DFT results

| Crystal | Symmetry | Method | Result |
|---|---|---|---|
| Li2ZrGeS4 | No. 10 | r2SCAN | electric field gradient (EFG) Vzz at zirconium nuclei -6.28 ×10²¹ V/m²; electric field gradient asymmetry η at the zirconium nucleus 0.13; absolute value of eQV_zz/h at the zirconium nucleus 26.7 MHz; highest nuclear quadrupole resonance frequency of zirconium 7.99 MHz; electric field gradient (EFG) Vzz at germanium nuclei 1.65 ×10²¹ V/m²; electric field gradient asymmetry η at the germanium nucleus 0.23 |
| V-Rh-Pd compound V2RhPd | No. 123 | r2SCAN | electric field gradient (EFG) Vzz at palladium nuclei 2.69 ×10²¹ V/m²; electric field gradient asymmetry η at the palladium nucleus 0.00; absolute value of eQV_zz/h at the palladium nucleus 42.9 MHz; highest nuclear quadrupole resonance frequency of palladium 12.9 MHz |
| Er-Ag-Sn compound ErAgSn | No. 186 | r2SCAN | electric field gradient (EFG) Vzz at silver nuclei 0.98 ×10²¹ V/m²; electric field gradient asymmetry η at the silver nucleus 0.00; electric field gradient (EFG) Vzz at tin nuclei 5.72 ×10²¹ V/m²; electric field gradient asymmetry η at the tin nucleus 0.00 |
| Cr2CAs | No. 166 | r2SCAN | electric field gradient (EFG) Vzz at arsenic nuclei -12.3 ×10²¹ V/m²; electric field gradient asymmetry η at the arsenic nucleus 0.00; absolute value of eQV_zz/h at the arsenic nucleus 92.5 MHz; highest nuclear quadrupole resonance frequency of arsenic 46.3 MHz |
| YZrGe | P4/nmm | r2SCAN | electric field gradient (EFG) Vzz at germanium nuclei -0.25 ×10²¹ V/m²; electric field gradient asymmetry η at the germanium nucleus 0.00; absolute value of eQV_zz/h at the germanium nucleus 1.17 MHz; highest nuclear quadrupole resonance frequency of germanium 0.196 MHz |
| Cu2CdGeTeSe3 | Cm | r²SCAN+rVV10 | electric field gradient (EFG) Vzz at copper nuclei 0.87 ×10²¹ V/m²; electric field gradient asymmetry η at the copper nucleus 0.99; absolute value of eQV_zz/h at the copper nucleus 4.64 MHz; highest nuclear quadrupole resonance frequency of copper 2.67 MHz; electric field gradient (EFG) Vzz at cadmium nuclei 3.55 ×10²¹ V/m²; electric field gradient asymmetry η at the cadmium nucleus 0.02 |
| yttrium scandium chromium boride YScCr2B8 | No. 26 | r2SCAN | electric field gradient (EFG) Vzz at yttrium nuclei -3.22 ×10²¹ V/m²; electric field gradient asymmetry η at the yttrium nucleus 0.52; electric field gradient (EFG) Vzz at scandium nuclei -1.54 ×10²¹ V/m²; electric field gradient asymmetry η at the scandium nucleus 0.42; absolute value of eQV_zz/h at the scandium nucleus 8.20 MHz; highest nuclear quadrupole resonance frequency of scandium 1.73 MHz |
| barium strontium tungsten nitride Ba2SrWN4 | No. 31 | r2SCAN | electric field gradient (EFG) Vzz at barium nuclei -10.4 ×10²¹ V/m²; electric field gradient asymmetry η at the barium nucleus 0.47; absolute value of eQV_zz/h at the barium nucleus 59.4 MHz; highest nuclear quadrupole resonance frequency of barium 30.7 MHz; electric field gradient (EFG) Vzz at strontium nuclei 3.80 ×10²¹ V/m²; electric field gradient asymmetry η at the strontium nucleus 0.38 |
| Ba4RhSbO8 | Cmmm | r2SCAN | electric field gradient (EFG) Vzz at rhodium nuclei -12.4 ×10²¹ V/m²; electric field gradient asymmetry η at the rhodium nucleus 0.01; electric field gradient (EFG) Vzz at antimony nuclei -10.7 ×10²¹ V/m²; electric field gradient asymmetry η at the antimony nucleus 0.02; absolute value of eQV_zz/h at the antimony nucleus 140 MHz; highest nuclear quadrupole resonance frequency of antimony 42.1 MHz |
| BaCo(PO4)F | No. 19 | r²SCAN+U | electric field gradient (EFG) Vzz at barium nuclei -8.22 ×10²¹ V/m²; electric field gradient asymmetry η at the barium nucleus 0.71; absolute value of eQV_zz/h at the barium nucleus 46.9 MHz; highest nuclear quadrupole resonance frequency of barium 25.4 MHz; electric field gradient (EFG) Vzz at cobalt nuclei -8.57 ×10²¹ V/m²; electric field gradient asymmetry η at the cobalt nucleus 0.66 |
| CuSeS | No. 31 | r2SCAN | electric field gradient (EFG) Vzz at sulfur nuclei 17.2 ×10²¹ V/m²; electric field gradient asymmetry η at the sulfur nucleus 0.07; absolute value of eQV_zz/h at the sulfur nucleus 28.9 MHz; highest nuclear quadrupole resonance frequency of sulfur 14.5 MHz |
| barium yttrium gallium sulfide Ba2YGaS5 | No. 2 | r²SCAN+rVV10 | electric field gradient (EFG) Vzz at yttrium nuclei 2.95 ×10²¹ V/m²; electric field gradient asymmetry η at the yttrium nucleus 0.57; electric field gradient (EFG) Vzz at gallium nuclei 4.53 ×10²¹ V/m²; electric field gradient asymmetry η at the gallium nucleus 0.88; absolute value of eQV_zz/h at the gallium nucleus 18.7 MHz; highest nuclear quadrupole resonance frequency of gallium 10.5 MHz |
| Sr2RhSi | Amm2 | r2SCAN | electric field gradient (EFG) Vzz at rhodium nuclei -4.03 ×10²¹ V/m²; electric field gradient asymmetry η at the rhodium nucleus 0.07; electric field gradient (EFG) Vzz at silicon nuclei -2.06 ×10²¹ V/m²; electric field gradient asymmetry η at the silicon nucleus 0.94 |
| magnesium aluminum boride MgAl2B28 | No. 8 | r2SCAN | electric field gradient (EFG) Vzz at magnesium nuclei 2.01 ×10²¹ V/m²; electric field gradient asymmetry η at the magnesium nucleus 0.48; absolute value of eQV_zz/h at the magnesium nucleus 9.66 MHz; highest nuclear quadrupole resonance frequency of magnesium 2.78 MHz |
| Ta-Rh-Pt compound Ta6RhPt5 | No. 71 | r2SCAN | electric field gradient (EFG) Vzz at rhodium nuclei -5.63 ×10²¹ V/m²; electric field gradient asymmetry η at the rhodium nucleus 0.01 |
| lanthanum nickel scandium sulfide LaNiScS3 | No. 11 | r2SCAN | electric field gradient (EFG) Vzz at lanthanum nuclei 7.52 ×10²¹ V/m²; electric field gradient asymmetry η at the lanthanum nucleus 0.21; absolute value of eQV_zz/h at the lanthanum nucleus 37.4 MHz; highest nuclear quadrupole resonance frequency of lanthanum 7.99 MHz; electric field gradient (EFG) Vzz at nickel nuclei 0.51 ×10²¹ V/m²; electric field gradient asymmetry η at the nickel nucleus 0.51 |
| strontium cerium zinc nitride SrCe2ZnN4 | No. 63 | r2SCAN | electric field gradient (EFG) Vzz at zinc nuclei -4.09 ×10²¹ V/m²; electric field gradient asymmetry η at the zinc nucleus 0.33; absolute value of eQV_zz/h at the zinc nucleus 12.1 MHz; highest nuclear quadrupole resonance frequency of zinc 3.55 MHz |
| barium lead tin selenide BaPbSn2Se4 | No. 10 | r²SCAN+rVV10 | electric field gradient (EFG) Vzz at barium nuclei -2.12 ×10²¹ V/m²; electric field gradient asymmetry η at the barium nucleus 0.56; absolute value of eQV_zz/h at the barium nucleus 12.1 MHz; highest nuclear quadrupole resonance frequency of barium 6.36 MHz; electric field gradient (EFG) Vzz at lead nuclei -1.82 ×10²¹ V/m²; electric field gradient asymmetry η at the lead nucleus 0.25 |
| HgC4N2H4Cl2 | No. 74 | r²SCAN+rVV10 | electric field gradient (EFG) Vzz at nitrogen nuclei -8.14 ×10²¹ V/m²; electric field gradient asymmetry η at the nitrogen nucleus 0.22; absolute value of eQV_zz/h at the nitrogen nucleus 4.02 MHz; highest nuclear quadrupole resonance frequency of nitrogen 3.24 MHz; electric field gradient (EFG) Vzz at chlorine nuclei -8.59 ×10²¹ V/m²; electric field gradient asymmetry η at the chlorine nucleus 0.18 |
| tin vanadium selenide SnVSe2 | No. 187 | r2SCAN | electric field gradient (EFG) Vzz at tin nuclei 12.8 ×10²¹ V/m²; electric field gradient asymmetry η at the tin nucleus 0.09; electric field gradient (EFG) Vzz at vanadium nuclei -4.17 ×10²¹ V/m²; electric field gradient asymmetry η at the vanadium nucleus 0.52; absolute value of eQV_zz/h at the vanadium nucleus 5.24 MHz; highest nuclear quadrupole resonance frequency of vanadium 1.09 MHz |
| Rb2Cd2Po2S | No. 12 | r²SCAN+rVV10 | electric field gradient (EFG) Vzz at polonium nuclei -32.6 ×10²¹ V/m²; electric field gradient asymmetry η at the polonium nucleus 0.30; electric field gradient (EFG) Vzz at sulfur nuclei 13.3 ×10²¹ V/m²; electric field gradient asymmetry η at the sulfur nucleus 0.04; absolute value of eQV_zz/h at the sulfur nucleus 22.3 MHz; highest nuclear quadrupole resonance frequency of sulfur 11.2 MHz |
| potassium lithium indium arsenide KLiInAs2 | No. 12 | r²SCAN+rVV10 | electric field gradient (EFG) Vzz at potassium nuclei 2.13 ×10²¹ V/m²; electric field gradient asymmetry η at the potassium nucleus 0.31; absolute value of eQV_zz/h at the potassium nucleus 3.10 MHz; highest nuclear quadrupole resonance frequency of potassium 1.58 MHz; electric field gradient (EFG) Vzz at lithium nuclei -0.119 ×10²¹ V/m²; electric field gradient asymmetry η at the lithium nucleus 0.54 |
| Na2HAsO4 | P21 | r2SCAN | electric field gradient (EFG) Vzz at hydrogen nuclei 1.89 ×10²¹ V/m²; electric field gradient asymmetry η at the hydrogen nucleus 0.22; absolute value of eQV_zz/h at the hydrogen nucleus 0.131 MHz; highest nuclear quadrupole resonance frequency of hydrogen 0.105 MHz; electric field gradient (EFG) Vzz at arsenic nuclei 11.3 ×10²¹ V/m²; electric field gradient asymmetry η at the arsenic nucleus 0.48 |
| Ti3NbSn2 | P-3m1 | r2SCAN | electric field gradient (EFG) Vzz at niobium nuclei 0.36 ×10²¹ V/m²; electric field gradient asymmetry η at the niobium nucleus 0.00; absolute value of eQV_zz/h at the niobium nucleus 2.76 MHz; highest nuclear quadrupole resonance frequency of niobium 0.460 MHz; electric field gradient (EFG) Vzz at tin nuclei 3.79 ×10²¹ V/m²; electric field gradient asymmetry η at the tin nucleus 0.00 |
| cesium actinium protactinium telluride Cs3Ac2PaTe6 | No. 12 | r²SCAN+rVV10 | electric field gradient (EFG) Vzz at actinium nuclei 5.85 ×10²¹ V/m²; electric field gradient asymmetry η at the actinium nucleus 0.14 |
| barium lead cerium oxide Ba2PbCeO6 | No. 148 | r2SCAN | electric field gradient (EFG) Vzz at barium nuclei 5.32 ×10²¹ V/m²; electric field gradient asymmetry η at the barium nucleus 0.00; absolute value of eQV_zz/h at the barium nucleus 30.4 MHz; highest nuclear quadrupole resonance frequency of barium 15.2 MHz; electric field gradient (EFG) Vzz at lead nuclei 1.64 ×10²¹ V/m²; electric field gradient asymmetry η at the lead nucleus 0.00 |
| MnGeF6 | No. 14 | r²SCAN+U | electric field gradient (EFG) Vzz at manganese nuclei -0.37 ×10²¹ V/m²; electric field gradient asymmetry η at the manganese nucleus 0.43; absolute value of eQV_zz/h at the manganese nucleus 2.95 MHz; highest nuclear quadrupole resonance frequency of manganese 0.856 MHz; electric field gradient (EFG) Vzz at germanium nuclei -0.189 ×10²¹ V/m²; electric field gradient asymmetry η at the germanium nucleus 0.29 |
| Ba3Ni(CN)3 | No. 176 | r2SCAN | electric field gradient (EFG) Vzz at barium nuclei 11.5 ×10²¹ V/m²; electric field gradient asymmetry η at the barium nucleus 0.63; absolute value of eQV_zz/h at the barium nucleus 65.8 MHz; highest nuclear quadrupole resonance frequency of barium 35.0 MHz; electric field gradient (EFG) Vzz at nickel nuclei 2.33 ×10²¹ V/m²; electric field gradient asymmetry η at the nickel nucleus 0.00 |
| barium indium bismuth antimonide Ba2InBiSb | No. 11 | r²SCAN+rVV10 | electric field gradient (EFG) Vzz at indium nuclei -12.2 ×10²¹ V/m²; electric field gradient asymmetry η at the indium nucleus 0.85; absolute value of eQV_zz/h at the indium nucleus 229 MHz; highest nuclear quadrupole resonance frequency of indium 35.8 MHz; electric field gradient (EFG) Vzz at bismuth nuclei 52.9 ×10²¹ V/m²; electric field gradient asymmetry η at the bismuth nucleus 0.92 |
| Sc6BiAs2Se3 | No. 12 | r2SCAN | electric field gradient (EFG) Vzz at bismuth nuclei 4.27 ×10²¹ V/m²; electric field gradient asymmetry η at the bismuth nucleus 0.77; absolute value of eQV_zz/h at the bismuth nucleus 43.6 MHz; highest nuclear quadrupole resonance frequency of bismuth 6.90 MHz; electric field gradient (EFG) Vzz at arsenic nuclei 0.61 ×10²¹ V/m²; electric field gradient asymmetry η at the arsenic nucleus 0.93 |
| La-Zn-Ga compound La3Zn2Ga4 | No. 12 | r2SCAN | electric field gradient (EFG) Vzz at zinc nuclei 7.79 ×10²¹ V/m²; electric field gradient asymmetry η at the zinc nucleus 0.02; absolute value of eQV_zz/h at the zinc nucleus 23.0 MHz; highest nuclear quadrupole resonance frequency of zinc 6.89 MHz |
| ZnH2Se2O8 | No. 14 | r2SCAN | electric field gradient (EFG) Vzz at zinc nuclei 2.23 ×10²¹ V/m²; electric field gradient asymmetry η at the zinc nucleus 0.39; absolute value of eQV_zz/h at the zinc nucleus 6.57 MHz; highest nuclear quadrupole resonance frequency of zinc 1.92 MHz; electric field gradient (EFG) Vzz at hydrogen nuclei 2.81 ×10²¹ V/m²; electric field gradient asymmetry η at the hydrogen nucleus 0.20 |